Computed values

- amorphous Ga-Zn oxide (Ga:Zn = 5:1), Zn atom (neighbours O at 1.90, 1.91 and 1.94 Å; nearest metal Ga at 3.04 Å; 4.52 Å from the defect) at an O vacancy with one H 2.9 Å away (charge 0; as H on metal; the missing O was bonded to 3 Ga; the metals nearest to the vacant site are Ga at 1.7 Å, Ga at 1.8 Å, Ga at 2.2 Å, Ga at 3.4 Å and Ga at 3.4 Å): DFT-r2SCAN (remark: not checked against measurements; a learned potential made the glass; the isotropic part lacks core polarization; this form is never the stable one in HSE06) isotropic ⁶⁷Zn hyperfine coupling 14.8 MHz, principal ⁶⁷Zn hyperfine value (smallest in size) 13.5 MHz, principal ⁶⁷Zn hyperfine value (middle in size) 14.7 MHz, principal ⁶⁷Zn hyperfine value (largest in size) 16.2 MHz
- wurtzite AlN (P63mc), Mo on Al's site, charge 0, spin 1/2, about Cs symmetry, nucleus: N with 3 Al at 1.87 to 1.89 Å and 1 Mo at 1.98 Å, 1.98 Å from the atom with the most spin, mean of 2 alike: r2SCAN on HSE06 geometries (remark: the ground state is unsure; the sign means little, as η is near 1) quadrupole coupling eQVzz/h of ¹⁴N -0.47 MHz
- HCl adsorbed on the H-precovered Al-terminated θ-CuAl2(001) surface (19.2 H atoms/nm²), slab cell with a surface area of 1.46 nm²: r2SCAN+rVV10//rev-vdW-DF2 (remark: the same calculation in rev-vdW-DF2 missed its lab check on clean surfaces) adsorption energy (negative if bound) -0.15 eV
- Ge(111):H (1 H per top Ge), etch step (*Ge)GeBr3 + Br2(g) → *GeBr + GeBr4(g) (Br2 breaking the last Ge-Ge back bond), A_cell = 1.25 nm²: r2SCAN+rVV10 (remark: its k-points omit Γ, so the gap may be too wide) highest occupied level of the slab (before the step, relative to vacuum) -5.29 eV, lowest unoccupied level of the slab (before the step, relative to vacuum) -3.80 eV, highest occupied level of the slab (after the step, with any gaseous product gone, relative to vacuum) -4.98 eV, lowest unoccupied level of the slab (after the step, with any gaseous product gone, relative to vacuum) -3.49 eV
- gas-phase dissociative electron attachment e⁻ + Ni(CO)2(NCMe) → Ni(CO)2⁻ + MeCN, NCMe: acetonitrile: PBE0-D3(BJ)//ωB97X-D3(BJ) (remark: not checked against measurements; the double hybrid and the other functionals disagree) thermochemical threshold energy at 0 K 0.38 eV
- Si_i point defect near the SiO2-on-Si3N4 interface, 2.4 Å into the amorphous Si3N4 from interface 1, bonded to 2 N + 1 O + 1 Si at charge +2, bonded to 2 N + 1 Si at charge -2, Fermi level at the VBM of amorphous Si3N4, against Si: HISS (remark: one site in one model; not checked against measurements) formation energy (charge +2) -1.53 eV
- step from cyclo[C(CHCH2)CHCHCHCH]* and O* (initial state) to cyclo[C(CHCH)CHCHCHCH]* and OH* (final state) on the Rh(100) facet: harmonic transition-state theory on optB88-vdW//rev-vdW-DF2 (remark: the same calculation in rev-vdW-DF2 missed its lab check on barriers) log10 of the forward rate constant in s⁻¹ (200 °C, per site at unit coverages) 0.2, log10 of the forward rate constant in s⁻¹ (300 °C, per site at unit coverages) 2.4, log10 of the forward rate constant in s⁻¹ (400 °C, per site at unit coverages) 3.9, log10 of the backward rate constant in s⁻¹ (300 °C, per site at unit coverages) 3.0
- intermediate in the aqueous cleavage of the Ge-Si bond of GeH2-Si on an edge of a ten-atom cage cut from silicon and capped with H, as on a (100) face, with Si elsewhere (a cluster model of SiGe) by water, 3 further explicit waters, in pure water, direct path with no adduct; at this point: with the bond broken and a new group on the center: B3LYP-D4/C-PCM Ge-Si distance (bond to the leaving group) 4.267 Å, Ge-O distance (new bond) 1.903 Å, angle between the new bond and the bond to the leaving group 42 degrees
- Si-H cleavage, SiH(GeH3)2-H cluster for SiGe, F⁻ with NH4⁺, aqueous, with 3 extra water molecules treated explicitly, 1 mol L⁻¹ preassembled etchant, via an associative pathway: PBE0-D3(BJ)/SMD//B3LYP-D4 (remark: this method missed its lab check) Gibbs energy of the reactant complex relative to the separated reactants (25 °C) 24.4 kJ/mol, Gibbs energy of the first transition state relative to the separated reactants (Si-F forms, 25 °C) 69.3 kJ/mol, Gibbs energy of the intermediate relative to the separated reactants (adduct, 25 °C) 53.4 kJ/mol, Gibbs energy of the second transition state relative to the separated reactants (Si-H breaks and H transfer, 25 °C) 93.4 kJ/mol, Gibbs energy of the product complex relative to the separated reactants (25 °C) 5.0 kJ/mol
- CaF2(111), reaction Ca* + 2 F* + 2 Si(CH3)3(OCH3)(g) → Ca vacancy + Ca(OCH3)2(g) + 2 SiF(CH3)3(g) at a top Ca atom (originally bonded to 7 F), 1.52 nm² cell: HSE06-D3(BJ)//r2SCAN+rVV10 (remark: r2SCAN+rVV10 missed its lab check on which materials etch) overall reaction energy per atom removed 6.71 eV
- Al2O3 on Al0.25Ga0.75N(0001), Al atom (bonded to 1 H at 1.78 Å, 3 O at 1.83 to 2.17 Å and 1 N at 1.91 Å; 1.9 Å from the defect's centre; 1.1 Å into the amorphous Al2O3 from the interface at the N face (000-1) of Al0.25Ga0.75N) at an O vacancy (charge 0; 1.7 Å into the amorphous Al2O3 from the interface at the N face (000-1) of Al0.25Ga0.75N) in a stack: HSE06 ΔSCF (remark: atoms' shifts narrowly missed their lab check; one small model of the interface; the glass has partly ordered; atoms move off their sites; a bond of the stack has broken; the frozen core made Al's shifts 12% off in test molecules; includes this model's interface dipole) core-level Al 2p binding-energy shift (relative to the mean line inside the Al0.25Ga0.75N without the defect) 1.70 eV
- bare GaN (10-10) substrate, C atom (bonded to 3 H and N; one of 8 alike) of intact adsorbed Sn(NMe2)4, areal coverage of 1.01 per square nanometer: HSE06 ΔSCF on r2SCAN+rVV10 geometries (remark: not checked against measurements) core-level C 1s binding-energy shift (relative to C bonded to 3 H and N in gaseous Sn(NMe2)4) -0.13 eV
- amorphous Al2O3 on β-Ga2O3(-201), O atom (bonded to 2 Al at 1.78 to 1.83 Å and 1 Ga at 2.17 Å; 2.5 Å from the defect's centre; 0.9 Å into the amorphous Al2O3 from the interface) at an O vacancy (charge 0; 1.0 Å into the amorphous Al2O3 from the interface) in a stack: PBEsol ΔSCF on HSE06 geometries (remark: atoms' shifts narrowly missed their lab check; one small model of the interface; the glass has partly ordered; includes this model's interface dipole) core-level O 1s binding-energy shift (relative to the mean line inside the β-Ga2O3 without the defect) -0.30 eV, initial-state part of the O 1s shift (relative to the mean line inside the β-Ga2O3 without the defect) -0.61 eV, final-state (screening) part of the O 1s shift (relative to the mean line inside the β-Ga2O3 without the defect) 0.31 eV
- gaseous BaH2, name: barium dihydride: binary-encounter-Bethe (BEB) theory on Hartree-Fock orbitals with an ωB97M-V threshold (remark: this method missed its lab check; too low, as an outer core shell is left out) peak total electron-impact ionization cross section 7.81 Å²
- amorphous-phase Ga2O3, reaction Ga-O + H2 → Ga-H + H-O of one molecule with one Ga-O bond, one representative bond, d(Ga–O) = 1.84 Å, forming ∠Ga–O–Ga = 99° and 129°, attacked Ga bound to 5 O, leaving O to 3 Ga: r2SCAN on r2SCAN+rVV10 geometries (remark: not checked against measurements; a learned potential made the glass; the search is unsure in glasses with a metal) energy of the molecule beside the bond before it reacts (relative to the free gas and the empty glass) 0.16 eV
- amorphous SiO2 surface with 4.1 OH groups per nm², band of the bend of OH bonded to Si (mixed with the Si-O stretch of OH bonded to Si; the lower in wavenumber of 2 such; one mode per cell) at the reacting site before the step O-SiHCl2* + H2O → O-SiHCl(OH)* + HCl (earlier: SiHCl3 binds at O-H and loses Cl as HCl), 1.5 nm² per periodic cell: r2SCAN+rVV10 (remark: such values missed their lab check in r2SCAN+rVV10; one small patch, and a learned potential made the glass) harmonic wavenumber 992 cm-1
- P-4m2 phase of GaAlAs2 in which zinc substitutes for 12.5% of the aluminum atoms (1.4×10²¹ dopants per cm³), ordered alloy supercell, periodic charge-neutral doping, pristine r2SCAN lattice constants, SOC not included: DFT-r2SCAN (remark: the same calculation in HSE06 missed its lab check) optical effective mass along c (undoped host with as many holes in rigid bands) 0.510 m_e, optical effective mass perpendicular to c (undoped host with as many holes in rigid bands) 0.510 m_e
- Si(111) with each surface Si atom capped by one hydrogen atom, reaction Si-H* + Zr(NMe2)4 → Si-Zr(NMe2)3* + HNMe2 (ligand exchange on a hydrogen-ended surface), A_cell = 1.15 nm²: r2SCAN+rVV10 (remark: its k-points omit Γ, so the gap may be too wide) highest occupied level of the slab (before the step, relative to vacuum) -5.05 eV, lowest unoccupied level of the slab (before the step, relative to vacuum) -3.62 eV, highest occupied level of the slab (after the step, with any gaseous product gone, relative to vacuum) -3.97 eV
- bare monoclinic HfO2(-111), ligand transfer O* + SiF4 → O-SiF3* + F*, which hands F to a top Hf atom (originally bonded to 6 O), 1.31 nm² cell: ωB97M-V//r2SCAN+rVV10 (remark: not checked against measurements; a higher saddle may lie on the way; the saddle covers only a later part of the step; the saddle covers only part of the step) reverse barrier 0.08 eV
- 2-atom Sb cluster on the bare TaC(100) surface, most stable horizontal arrangement: r2SCAN+rVV10 (remark: the flat form may be barely stable, or a saddle) shortest Sb-Sb distance within the cluster 2.80 Å, shortest distance to a surface C atom 2.72 Å, net Bader charge on the cluster -0.41 e, net Hirshfeld spin moment on the cluster 0.0 μB, adhesion energy against the free cluster frozen in this shape (positive if bound) 3.30 eV
- amorphous indium zinc oxide with an atomic In:Zn ratio of 1:2, Zn atom (bonded to 4 O; 3.75 Å from the defect) at an O vacancy holding one H (charge +1; as H on metal; the missing O was bonded to 2 In and 1 Zn; nearest metals Zn at 1.8 Å, In at 2.0 Å, In at 2.3 Å, In at 3.2 Å and Zn at 3.5 Å): LAK on r2SCAN geometries (remark: such values missed their lab check; a learned potential made the glass) quadrupole coupling C_Q of ⁶⁷Zn 19.4 MHz
- Ta at the Σ3 (112)[1-10] symmetric tilt grain boundary (coherent twin) in bcc W, 1.36 solute atoms per nm²: RPBE (remark: the same calculation in r2SCAN missed its lab check; the solute's site lies off the boundary plane) segregation energy from its most stable site in bulk W (negative if bound) (most stable site) 0.03 eV
- nitrogen-doped polar orthorhombic Hf0.5Zr0.5O2 (space group Pca2_1), N on 3.12% of anion sites, compensating V_O on 1.56% of O sites, (111) thin film, in-plane biaxial strain -2%, one Hf16Zr16O61N2 quasirandom supercell, homogeneous ferroelectric switching along the Pbcm path in which O²⁻ penetrates the cation planes: HSE06 on r2SCAN+rVV10 geometries (remark: not checked against measurements) switching barrier 181.2 meV per formula unit
- the gas-phase ion-pair formation e⁻ + SeH(SMe) → SeH⁻ + SMe⁺ (rearranged) + e⁻: ωB97M-V//ωB97X-D3(BJ) (remark: not checked against measurements) thermochemical threshold energy at 0 K 8.08 eV
- amorphous indium gallium oxide with an atomic In:Ga ratio of 1:2, O atom (neighbours Ga at 1.88 Å (which has 4 O), Ga at 1.96 Å (6 O), Ga at 2.12 Å (4 O), In at 2.24 Å (6 O); 2.52 Å from the defect) at an O vacancy holding two H (charge 0; as two H on metals; the missing O was bonded to 3 Ga; nearest metals Ga at 1.9 Å, Ga at 2.3 Å, Ga at 2.4 Å, Ga at 2.9 Å and Ga at 3.0 Å): LAK on r2SCAN geometries (remark: such values missed their lab check; a learned potential made the glass; the sign means little, as η is near 1) quadrupole coupling C_Q of ¹⁷O -2.21 MHz, field-gradient asymmetry η 0.99
- CH2CHCHCH2_ads on iridium (100): rev-vdW-DF2 (remark: this method missed its lab check) adsorption energy (negative if bound) -3.05 eV, formation energy (against CH4(g) and H2(g)) 1.72 eV
- the reaction CH3CC* → CH2CC* + H* on Hf/N-terminated HfN(100): harmonic transition-state theory on rev-vdW-DF2 (remark: this method missed its lab check on barriers) log10 of the forward rate constant in s⁻¹ (200 °C) 2.3, log10 of the forward rate constant in s⁻¹ (300 °C) 4.0, log10 of the forward rate constant in s⁻¹ (400 °C) 5.2, log10 of the backward rate constant in s⁻¹ (300 °C, per site at unit coverages) 2.6
- O vacancy with added H and F near the interface of monoclinic HfO2(001) on amorphous SiO2, within monoclinic HfO2, 0.7 Å away from interface no. 1: DFT-r2SCAN (remark: one site in one model; not checked against measurements) binding energy (positive if bound) relative to a free H atom and a free F atom (charge +2 before and after) 8.40 eV, binding energy (positive if bound) relative to a free H atom and a free F atom (charge +1 before and after) 7.23 eV, binding energy (positive if bound) relative to a free H atom and a free F atom (charge 0 before and after) 9.74 eV, binding energy (positive if bound) relative to a free H atom and a free F atom (Fermi level at the VBM of monoclinic HfO2) 8.40 eV, binding energy (positive if bound) relative to a free H atom and a free F atom (Fermi level at mid-gap of monoclinic HfO2) 8.40 eV, binding energy (positive if bound) relative to a free H atom and a free F atom (Fermi level at the CBM of monoclinic HfO2) 9.74 eV
- amorphous HfOF2, reaction HfBr4* → Hf vacancy + HfBr4(g) at a top Hf atom (originally bonded to 6 F), 1.39 nm² cell: RPBE//r2SCAN+rVV10 (remark: not checked against measurements; a state may be metastable; one site of one small amorphous model) desorption energy of the etch product -1.23 eV
- amorphous In-Ga-Zn oxide (In:Ga:Zn = 1:3:2), Zn atom (bonded to 4 O; 3.78 Å from the defect) at an O vacancy holding one H (charge -1; as H on metal; the missing O was bonded to 2 In, 1 Ga and 1 Zn; nearest metals Ga at 2.1 Å, In at 2.2 Å, Zn at 2.2 Å, In at 2.4 Å and Zn at 3.2 Å): HSE06 on r2SCAN geometries (remark: such values missed their lab check; a learned potential made the glass; it may ionize in a larger cell; metals trap two of the electrons, and in HSE06 such forms are almost never as stable as charge +1; the sign means little, as η is near 1) quadrupole coupling C_Q of ⁶⁷Zn -22.7 MHz
- gaseous Cr(CO)5(PF3), name: pentacarbonyl(trifluorophosphine)chromium: ωB97M-V without VV10//ωB97X-D3(BJ) dipole moment 0.41 D
- one Ge_Si substitutional defect at 5.1 Å depth under the C49-TiSi2(021) surface with Si termination, a<c<b cell choice: RPBE on rescaled rev-vdW-DF2 geometries (remark: the same calculation in rev-vdW-DF2 missed its lab check on pure metals; the real surface would probably be partly covered by its own adatoms) substitution energy (Ge taken from solid Ge, Si returned to solid Si) 0.35 eV